DFT results

When CuIr2Sc3 (Cmmm) is calculated with r²SCAN, the E_f is -0.9 eV atom⁻¹.
When GaLaSrGe (Amm2) is calculated with r²SCAN, the E_f is -0.7 eV atom⁻¹.
When Mg2K2O3 (P2_1/c) is calculated with r²SCAN, the E_f is -2.2 eV atom⁻¹.
When Sc3AlGe2 (Immm) is calculated with r²SCAN, the E_f is -0.8 eV atom⁻¹.
When Rh2FeSr4O9 (P321) is calculated with r²SCAN+U, the E_f is -2.3 eV atom⁻¹.
We ran r²SCAN on AgBSe2 (P2_1) and found that its E_f is -0.1 eV atom⁻¹.
We ran r²SCAN on Na4DyPu3S8 (R-3m) and found that its E_f is -2.0 eV atom⁻¹.
When Ti3Cu2Al4 (C2/m) is calculated with r²SCAN, the E_f is -0.4 eV atom⁻¹.
When Cd4Pd13La6 (Im-3m) is calculated with r²SCAN, the E_f is -0.8 eV atom⁻¹.
We ran r²SCAN on SnPdSrSi2 (I4mm) and found that its E_f is -0.5 eV atom⁻¹.
We ran r²SCAN on RuRhSr2O8 (P1) and found that its E_f is -1.6 eV atom⁻¹.
When HfCuGa (P63/mmc) is calculated with r²SCAN, the E_f is -0.4 eV atom⁻¹.
When PdRb3F5 (P4/mbm) is calculated with r²SCAN, the E_f is -2.5 eV atom⁻¹.
We ran r²SCAN+rVV10 on FeKAs (P4/nmm) and found that its E_f is -0.4 eV atom⁻¹.
We ran r²SCAN on Ba3PaTi2O9 (P-3m1) and found that its E_f is -3.5 eV atom⁻¹.
When AlAg6 (R-3) is calculated with r²SCAN, the E_f is 0.0 eV atom⁻¹.
When InK2AsCl6 (R3) is calculated with r²SCAN+rVV10, the E_f is -1.4 eV atom⁻¹.
We ran r²SCAN on Ta2ZrC2 (Immm) and found that its E_f is -0.8 eV atom⁻¹.
We ran r²SCAN+rVV10 on AlSBr (Pca21) and found that its E_f is -1.3 eV atom⁻¹.
When IrLa5S4 (I4/mmm) is calculated with r²SCAN+rVV10, the E_f is -2.1 eV atom⁻¹.
When MgIn3Bi2 (I41/amd) is calculated with r²SCAN+rVV10, the E_f is 0.0 eV atom⁻¹.
We ran r²SCAN on Pd2ZnIn (Fm-3m) and found that its E_f is -0.6 eV atom⁻¹.
We ran r²SCAN on Zr6AgSb2 (P-62m) and found that its E_f is -0.5 eV atom⁻¹.
We ran r²SCAN on Sn2Ti8Te (C2/m) and found that its E_f is -0.3 eV atom⁻¹.
When ZnIr2Mo (P4/mmm) is calculated with r²SCAN, the E_f is -0.3 eV atom⁻¹.
We ran r²SCAN+rVV10 on Y2Te3 (C2/c) and found that its E_f is -1.7 eV atom⁻¹.
We ran r²SCAN on ZnAuCu2 (Pmm2) and found that its E_f is -0.1 eV atom⁻¹.
When CrAuS2 (R3m) is calculated with r²SCAN, the E_f is -0.6 eV atom⁻¹.
When Sn4BiS5 (I4) is calculated with r²SCAN+rVV10, the E_f is -0.4 eV atom⁻¹.
When NbTaSb4 (Cm) is calculated with r²SCAN, the E_f is -0.2 eV atom⁻¹.
We ran r²SCAN+rVV10 on BiBa6S2I3 (C2/m) and found that its E_f is -1.9 eV atom⁻¹.
When CaNi4As2 (R-3m) is calculated with r²SCAN, the E_f is -0.5 eV atom⁻¹.